| Crystal | Symmetry | Case | experimental value | Theory | Remark | Result |
|---|---|---|---|---|---|---|
| antifluorite Mg2Sn | Fm-3m | - | bulk modulus 41.66 GPa (298 K, adiabatic) | vdW-DF-cx | - | bulk modulus K 43 GPa |
| CaPd5 | P6/mmm | -0.8% biaxial strain in the (0001) plane | - | r2SCAN | - | calculated VBM–CBM gap 0.00 eV |
| Al2S3 | R-3 | - | - | r2SCAN | - | V/N 17.7 Å³/atom |
| InGa2AlSb4 | Pmm2 | -0.5% uniaxial strain along [100] | - | PBEsol | - | V/N 30.1 Å³/atom |
| TaVP | Pnma | - | - | PBE | - | lattice parameter along the a axis 6.433 Å; lattice parameter b 3.392 Å; cell parameter along the c axis 7.697 Å |
| PtPd3SiGe3 | Pm | on the lattice of PtNi3SiGe3 | - | LDA | - | DOS within ~0.2 eV of E_F 0.204 states/eV per atom |
| Sn2HfTiO6 | I4mm | on the lattice of Ge2HfTiO6 | - | MACE-MPA-0 (machine-learned potential) | without LO-TO splitting | ω_max(Γ) 781 cm^-1 |
| Ge2SiN4 | I-42d | -1% biaxial strain in the (001) plane | - | PBEsol | - | lattice parameter along the a axis 6.668 Å; cell parameter along the c axis 6.690 Å; crystallographic density D_x 5.123 g/cc; mean NN distance 1.770 Å; shortest Ge nearest-neighbour distance 1.843 Å; longest Ge bond length in the first coordination shell 1.846 Å |
| InNiF3 | Pm-3m | - | - | r2SCAN | - | total magnetic moment per atom 0.00 Bohr magnetons per atom |
| GdLuBr6 | - | sheet | - | PBE | - | maximum site-projected spin moment 6.766 μ_B |
| clinoenstatite (MgSiO3) | P2_1/c | +2.4% uniaxial strain along [100] | - | PBEsol | - | longest O bond length in the first coordination shell 1.694 Å; average strain perpendicular to the loading direction -0.740 % |
| K2PdC2 | P-3m1 | -2.25% biaxial strain in the (10-10) plane, other dimensions held | - | PBE | doubtful | electron effective mass m* 0.34 m_e |
| ScIn3O6 | R3 | +1% uniaxial strain along [11-20] | - | PBEsol | doubtful | hole eff. mass (directional harmonic avg.) 1.886 m_e |
| LuTaO4 | P2_1 | - | LuTaO4 (phase not stated): density 9.75 g/cm³ | PBEsol | - | crystallographic density D_x 10.14 g/cc; mean NN distance 2.026 Å; lattice parameter along the a axis 5.091 Å; lattice parameter b 5.147 Å; cell parameter along the c axis 5.308 Å; β angle of the conventional unit cell 98.58 deg |
| Fe2Co2BC | Pm | -1.5% uniaxial strain along [100] | - | PBEsol | - | V/N 9.2 Å³/atom |
| TaWSSe3 | P3m1 | +1.5% biaxial strain in the (0001) plane | - | r2SCAN+rVV10 | - | DOS within ~0.2 eV of E_F 0.413 states/eV per atom |
| double perovskite Cs2CuBiCl6 | - | - | - | PBE+D3 | - | electron effective mass m* 0.38 m_e |
| CaTi2O5 | Pmmn | at 15 GPa | - | r2SCAN | - | calculated VBM–CBM gap 2.28 eV |
| Ir3Ag2Cu | P3m1 | on the lattice of Co3Ag2Cu | - | WC | - | DOS within ~0.4 eV of E_F 0.792 states/eV per atom |
| RhCo3Si4 | R3 | - | - | MACE-MPA-0 (machine-learned potential) | - | E_form -0.65 eV atom⁻¹ |
| MoIr | R-3m | - | - | r2SCAN | - | DOS within ~0.2 eV of E_F 0.753 states/eV per atom; average electron speed at the Fermi level 6.622 10⁵ m/s |
| Na2InClBr2 | P3m1 | - | - | PBEsol | - | V/N 27.4 Å³/atom |
| ZrVSi4 | P2 | - | - | LAK | - | DOS within ~0.4 eV of E_F 0.316 states/eV per atom |
| Ru2Co2NiSi10 | R3m | +3% biaxial strain in the (0001) plane | - | r2SCAN | - | V/N 13.9 Å³/atom |